First-principles data

Formula & Space group & measured & Method & Result \\
\hline
CsFeO$_{2}$ & P4$_{1}$2$_{1}$2, No. 92 & - & r2SCAN & total magnetic moment per atom 0.00 μ_B/atom \\
Y$_{2}$Pt$_{2}$Pb & P4/mbm, No. 127 & - & PBE & enthalpy of formation -1.04 eV atom⁻¹ \\
Rb$_{3}$Au$_{2}$Br & I4/mmm, No. 139 & - & r2SCAN+rVV10 & total magnetic moment per atom 0.00 μ_B/atom \\
Mn$_{3}$CrS$_{4}$ & Pm, No. 6 & - & r2SCAN+rVV10 & volume 20.8 Å³/atom \\
AgAuGa$_{2}$O$_{4}$ & R$\bar{3}$m, No. 166 & - & HSE06 & total magnetic moment per atom 0.00 μ_B/atom \\
CrVO$_{4}$ (chromium vanadate) & I4$_{1}$md, No. 109 & CrVO4 (Cmcm): ordered moment = 2.1 μB (for Cr, 4.2 K) & HSE06 & largest atom-resolved magnetic moment 2.38 μ_B; magnetisation μ$_{0M}$ 0.60 T; energy of the lowest non-ferromagnetic order relative to the ferromagnetic state 3 meV per magnetic atom \\
Mo6Ir & R-3 & - & r2SCAN & volume 15.4 Å³/atom \\
GaAlGe$_{2}$Te$_{2}$ & P$\bar{3}$m1, No. 164 & - & a fit to the RPA's screening (on r2SCAN's bands) & screening parameter 1.14 Å⁻¹ \\